DFT results

Formula & Space group & Case & Functional & Remark & Result \\
\hline
Gd(Hf) substitutional point defect at the 180° domain wall with (010) wall plane in FE orthorhombic Pca2_1 HfO2 & - & with the tetragonal pattern reversed and the polar layers in register, which is locally Pbca, charge -1, defect at (0, 0, 0) of the non-polar parent's cell, one defect per 53 Å² of wall, wall moving with oxygen staying in its cation tetrahedron & LDA on r2SCAN+rVV10 geometries & not checked against measurements & barrier for the same area of wall without the defect 1.975 eV \\
gas-phase reaction Ru(C6H6)(tmm) → Ru(tmm) + C6H6 & - & tmm: trimethylenemethane & a collision-limit estimate on ωB97M(2)//PBE0-D3(BJ) with Lindemann falloff & not checked against measurements; far from the other functionals & log10 of an upper bound on the rate constant in s⁻¹ (300 °C, in 100 Pa of N2) -12.2 \\
Si(111) with a full monolayer of Cl in on-top sites & - & band of the Si-Cl stretch of Cl bonded to Si (mixed with the motion of the slab's own bonds; one mode per cell), simulation cell of 1.2 nm² & PBEsol & not checked against measurements & infrared intensity (per cell, field normal to the surface) 70 km/mol \\
Th at the Ir/TaN coincidence phase boundary, (111) plane of Ir against the N-terminated (0001) plane of WC-type TaN & - & one solute atom per 1.02 nm², with TaN strained 2.7% and 2.7% to fit a 16:13 surface-cell match at 13.9° rotation & r2SCAN & not checked against measurements; an idealized interface, with no sites tried inside the TaN; the fracture surfaces are metastable & free-surface segregation energy from a substitutional site in bulk Ir (negative if bound) (solute on the Ir fracture surface) -5.57 eV \\
In3AlAs4 & P-43m & S on As's site, an ordered alloy & DD-RSH-CAM + a hydrogenic model with r2SCAN's band mass & spin-orbit coupling matters here, and is left out; this method missed its lab check & transition level above valence band (+1/0) 1.15 eV; transition level below conduction band (+1/0) 0.00 eV \\
wurtzite zinc oxide & P63mc, hexagonal & V_Zn–Mg_Zn center, charge 0, spin 1, about C1 symmetry, nucleus: O with 3 Zn at 2.01 Å, with the most spin & HSE06 & - & isotropic ¹⁷O hyperfine coupling a -27.4 MHz; axial ¹⁷O hyperfine coupling b (A∥ = a + 2b) -62.3 MHz; quadrupole coupling eQVzz/h of ¹⁷O -13.1 MHz; field-gradient asymmetry η 0.01; net spin on the atom (in its Voronoi cell) 0.849 electrons; net s spin on the atom (in its PAW sphere) 0.013 electrons \\
amorphous In-Ga-Zn oxide (In:Ga:Zn = 5:1:3) & - & O atom (bonded to 3 In and 1 Zn; 3.48 Å from the defect) at an O vacancy holding one H (charge +1; as H on metal; the missing O was bonded to 2 In and 1 Zn; nearest metals In at 2.1 Å, In at 2.1 Å, Zn at 2.2 Å, In at 3.2 Å and Zn at 3.2 Å) & r2SCAN & such values missed their lab check; a learned potential made the glass & quadrupole coupling C_Q of ¹⁷O -1.01 MHz; field-gradient asymmetry η 0.11 \\
Ca-Zr co-doped wurtzite AlN with 8.33% Ca and 8.33% Zr on the cation sites & - & (0001) growth plane, -3% biaxial strain, disorder represented by a single quasi-random Al40Ca4Zr4N48 supercell & r2SCAN+rVV10 & - & mean Born effective charge of Al (perpendicular to c) 2.56 e; mean Born effective charge of Al (along c) 2.70 e; mean Born effective charge of Ca (perpendicular to c) 2.22 e; mean Born effective charge of Ca (along c) 2.36 e; mean Born effective charge of Zr (perpendicular to c) 3.93 e; mean Born effective charge of Zr (along c) 4.15 e \\
wurtzite GaN with Zn on 8.33% of the cation sites and Si on 8.33% of the cation sites & - & (0001) film at +2% biaxial strain, one quasi-random Ga40Zn4Si4N48 cell & LDA & not checked against measurements & static permittivity perpendicular to c (at fixed strain) 10.71; static permittivity along c (at fixed strain) 11.37 \\
amorphous Ta2O5 at a coverage of 4.7 OH/nm² after conversion of one O-H* site to O-Ru(EtCp)* by Ru(EtCp)₂ with release of EtCpH & - & H2 adsorbed, 1.27 nm² slab cell, gas phase at 10 Pa & transition-state theory on rev-vdW-DF2//r2SCAN+rVV10 & not checked against measurements; one patch of a glass that a learned potential made; the adsorbed molecule has a nearly broken bond; the slab has a lower form & log10 of the equilibrium fractional coverage by the intact molecule, ignoring reactions (250 °C) -7.6 \\
a-Al2O3 slab with 7.2 surface OH per nm² & - & CF3COOH adsorbed, 1.11 nm² slab cell, gas phase at 10 Pa & transition-state theory on HSE06-D3(BJ)//r2SCAN+rVV10 & not checked against measurements; one patch of a glass that a learned potential made; the slab has a lower form & log10 of the equilibrium fractional coverage by the intact molecule, ignoring reactions (250 °C) -2.0 \\
a-InGaZnO4 obtained at a quenching rate of 270 K ps⁻¹ & - & O atom (bonded to 1 In and 2 Ga; to 2 In and 2 Ga without the defect; 3.10 Å from the defect) at an O vacancy (charge 0; the missing O was bonded to 2 In and 1 Ga; nearest metals In at 1.7 Å, In at 1.8 Å, Ga at 2.4 Å, Ga at 3.5 Å and In at 3.7 Å) & HSE06 on r2SCAN geometries & such values missed their lab check; a learned potential made the glass; includes a lasting rearrangement of the glass & quadrupole coupling C_Q of ¹⁷O 3.14 MHz \\
shorted metal-ferroelectric-metal structure of Pca2_1 Hf0.5Zr0.5O2(001) with O-terminated RuO2(100) as top and bottom electrodes & - & 8 cation planes thick, ordered alloy, rutile RuO2 strained to fit the film, abrupt single-domain model, polarization counted from cubic fluorite, polarized from bottom to top, with one O vacancy in the outermost layer at the bottom interface, one per 79 Å², neutral cell, planes counted from the interface that the polarization points away from & r2SCAN+rVV10 & not checked against measurements; the film became distorted at an interface & defect-induced band shift relative to the Fermi level in cation plane 1 -0.24 eV; defect-induced band shift relative to the Fermi level in cation plane 2 -0.23 eV; defect-induced band shift relative to the Fermi level in cation plane 3 -0.21 eV; defect-induced band shift relative to the Fermi level in cation plane 4 -0.18 eV; defect-induced band shift relative to the Fermi level in cation plane 5 -0.15 eV; defect-induced band shift relative to the Fermi level in cation plane 6 -0.11 eV \\
polar Pca2₁ phase of Hf0.5Zr0.5O2 with 3.12 cat.% Co and compensating vacancies on 1.56% of O sites & - & unstressed, a single quasi-random Zr16Hf15CoO63 supercell, uniform P reversal in which polar and spacer layers trade places & r2SCAN+rVV10 & - & volume per cation site (at the transition state) 33.55 Å³; calculated band gap (at the transition state) 2.30 eV \\
CH adsorbed on Ir(211) & - & - & optB88-vdW//rev-vdW-DF2 & the same calculation in rev-vdW-DF2 missed its lab check & formation energy (against CH4(g) and H2(g)) 0.51 eV \\
SiO2 on 4H-SiC(0001) and (000-1) (model 4) & - & C atom (bonded to 1 C at 1.60 Å and 3 Si at 1.88 to 1.92 Å; 1.2 Å from the defect's centre; 1.3 Å into the 4H-SiC from the interface at the Si face (0001) of 4H-SiC) at a regular C-C bond with added H (charge -1; 0.5 Å into the 4H-SiC from the interface at the Si face (0001) of 4H-SiC) in a stack & HSE06 ΔSCF & atoms' shifts narrowly missed their lab check; one small model of the interface; the named bond stays whole, and another breaks & core-level C 1s binding-energy shift (relative to the same atom without the defect) -0.69 eV \\
single Pt atom on S-deficient freestanding monolayer 1T-HfS2, one S atom removed from the top surface & - & deposited from above, final relaxed position & r2SCAN+rVV10 & - & Bader charge of Pt -0.94 e; Hirshfeld moment of Pt 0.00 μB; net spin moment 0 μB; shortest Pt-Hf distance 2.62 Å \\
gas-phase reaction MoCl4 + SiH4 → MoHCl3 + SiH3Cl & - & - & ωB97M-V//PBE0-D3(BJ) & not checked against measurements; oxidative addition wasn't searched & activation enthalpy at 298 K (one step, from separated reactants) 94.3 kJ/mol; Gibbs energy of activation at 298 K and 1 bar (one step, from separated reactants) 133 kJ/mol; Gibbs energy of activation at 500 K and 1 bar (one step, from separated reactants) 160 kJ/mol; Gibbs energy of activation at 700 K and 1 bar (one step, from separated reactants) 187 kJ/mol \\
Ru(0001) with one hcp-bound O atom per four top-layer Ru atoms (2×2 periodicity) & - & C atom (bonded to H and 2 C, and to Ru of the surface) of intact adsorbed Pt(MeCp)Me3, at a coverage of 0.99/nm² & r2SCAN ΔSCF on r2SCAN+rVV10 geometries & not checked against measurements; partly dissociated, with a bond stretched by over 18% & core-level C 1s binding-energy shift (relative to C bonded to H, 2 C and Pt in gaseous Pt(MeCp)Me3, 1.41, 1.43 and 2.33 Å from its heavy neighbours, after adding the adsorbate-free surface's work function) -1.66 eV; initial-state part of the C 1s shift (relative to C bonded to H, 2 C and Pt in gaseous Pt(MeCp)Me3, 1.41, 1.43 and 2.33 Å from its heavy neighbours, after adding the adsorbate-free surface's work function) 0.58 eV; final-state (screening) part of the C 1s shift (relative to C bonded to H, 2 C and Pt in gaseous Pt(MeCp)Me3, 1.41, 1.43 and 2.33 Å from its heavy neighbours, after adding the adsorbate-free surface's work function) -2.24 eV \\
amorphous indium gallium zinc oxide with an atomic ratio of In:Ga:Zn = 5:1:6 & - & In atom (bonded to 5 O; to 6 O without the defect; 3.45 Å from the defect) at an O vacancy (charge 0; the missing O was bonded to 1 In, 1 Ga and 1 Zn; nearest metals Zn at 1.5 Å, Ga at 1.7 Å, In at 2.7 Å, Zn at 3.2 Å and Zn at 3.4 Å) & HSE06 on r2SCAN geometries & such values missed their lab check, which had only other elements; a learned potential made the glass; it may ionize in a larger cell; the sign means little, as η is near 1 & quadrupole coupling C_Q of ¹¹⁵In 215 MHz \\
Ni(CH2CCH2)* → Ni* + CH2CCH2* on the Si-terminated (111) surface of NiSi2 & - & - & harmonic transition-state theory on optB88-vdW//rev-vdW-DF2 & the same calculation in rev-vdW-DF2 missed its lab check on barriers; the saddle has no imaginary mode on a rigid slab & log10 of the forward rate constant in s⁻¹ (200 °C) 10.6; log10 of the forward rate constant in s⁻¹ (300 °C) 11.0; log10 of the forward rate constant in s⁻¹ (400 °C) 11.3; log10 of the backward rate constant in s⁻¹ (300 °C, per site at unit coverages) 8.8 \\
2H-MoSe2 & P63/mmc & Br on Se's site & r2SCAN+rVV10 & the spin is unsure & unpaired electrons (charge +1) 0.0; unpaired electrons (charge 0) 1; unpaired electrons (charge -1) 2; local moment on the Br atom (charge 0, in its PAW sphere) 0.04 μB; local moment on the Br atom (charge -1, in its PAW sphere) 0.07 μB \\
MoOI3 on Si-terminated h-MoSi2(10-11) & - & - & r2SCAN+rVV10//rev-vdW-DF2 & the same calculation in rev-vdW-DF2 missed its lab check; the surface itself rearranges & adsorption energy (negative if bound) -3.88 eV; formation energy (against Mo(s), HI(g), H2O(g) and H2(g)) -4.70 eV \\
BH adsorbed on Co(0001) & - & - & optB88-vdW//rev-vdW-DF2 & the same calculation in rev-vdW-DF2 missed its lab check & formation energy (against BH3(g) and H2(g)) -1.16 eV \\
zincblende gallium phosphide & F-43m, cubic & V_P–V_Ga center, charge +1, spin 1/2, about Cs symmetry, nucleus: Ga with 4 P at 2.35 to 2.38 Å, 2.35 Å from the atom with the most spin & HSE06 & - & net spin on the atom (in its Voronoi cell) 0.005 electrons; net s spin on the atom (in its PAW sphere) -0.004 electrons; net p spin on the atom (in its PAW sphere) -0.005 electrons; net d spin on the atom (in its PAW sphere) 0.009 electrons \\
indium-doped AlN, hexagonal BN-like polymorph with planarity enforced, 8.33% cation-site doping & - & in-plane lattice fixed to that of wurtzite (0001) at -1% biaxial strain, one Al44In4N48 special quasirandom structure & LDA & the same calculation in HSE06 missed its lab check & calculated band gap (counting any defect levels) 3.19 eV \\
bixbyite indium oxide & Ia-3, cubic & Fe_In, 6-fold O-coordinated In site, mean distance 2.19 Å, total magnetic moment 4 μB for q = +1 and 5 μB for q = 0 & HISS & such values missed their lab check & emission width at 0 K (electron capture at charge +1) 0.59 eV \\
amorphous indium gallium zinc oxide with an atomic ratio of In:Ga:Zn = 3:2:1 & - & In atom (neighbours O at 2.13, 2.16, 2.16 and 2.26 Å; H at 2.32 Å; nearest metal In at 3.20 Å; 2.0 Å from the defect) at an O vacancy holding one H (charge 0; as H on metal; the missing O was bonded to 3 In; nearest metals In at 2.0 Å, In at 2.3 Å, In at 2.5 Å, In at 3.0 Å and In at 3.5 Å) & HSE06 on r2SCAN geometries & a learned potential made the glass; it may ionize in a larger cell; this form is never the stable one in HSE06 & net s spin on the atom (in its PAW sphere) 0.060 electrons; net p spin on the atom (in its PAW sphere) 0.030 electrons; net d spin on the atom (in its PAW sphere) 0.005 electrons \\
amorphous indium gallium zinc oxide with an atomic ratio of In:Ga:Zn = 3:1:2 & - & Ga atom (neighbours O at 1.84, 1.85 and 1.89 Å; H at 1.55 Å; nearest metal Ga at 3.00 Å; 1.55 Å from the defect) at an O vacancy holding one H (charge -1; as H on metal; the missing O was bonded to 2 In and 1 Ga; nearest metals Ga at 1.8 Å, In at 2.2 Å, In at 2.4 Å, Ga at 3.4 Å and Zn at 3.5 Å) & LAK ΔSCF on r2SCAN geometries & not checked against measurements; a learned potential made the glass; it may ionize in a larger cell; metals trap two of the electrons, and in HSE06 such forms are almost never as stable as charge +1; without the cell's charged background, about 0.2 eV higher per unit of positive charge & core-level Ga 2p binding-energy shift (relative to its element's mean in the defect-free film) -0.08 eV \\
AlN(10-10), with one OH on each top Al and one H on each top N, after adsorbing 4.3 HCl per nm² & - & cell area 0.93 nm² & r2SCAN+rVV10 & a rebuilt layer, which a real surface needn't reach; the starting surface has a lower form & mean Bader charge (added H bonded to 1 N) 0.39 e; mean H-N bond length (added H bonded to 1 N) 1.023 Å \\
an adlayer of SiH on Rh(211) & - & 1.07 nm² cell & rev-vdW-DF2 & lies above a mixture of thinner and denser layers in rev-vdW-DF2 & work function (13.1 per nm²) 4.41 eV; mean Bader charge per adsorbate (13.1 per nm²) 0.62 e \\
the gas-phase reaction SiH3(hmds) → SiH2 + SiMe3(NHSiMe3) & - & hmds: bis(trimethylsilyl)amido & PBE0-D3(BJ) & not checked against measurements; the saddle lies below the separated products & activation enthalpy at 298 K (one step) 280.2 kJ/mol; activation entropy at 298 K and 1 bar (one step) 1 J/(mol K) \\